First-principles data

Q: What does DFT-HSE06 give for BaMg6Ag2Au2 in Amm2 (remark: doubtful: it includes the strain energy of another functional's geometry)?
A: The energy of mixing from BaMg6Ag4 and BaMg6Au4 in the P-6m2 structure is -12.73 meV/atom.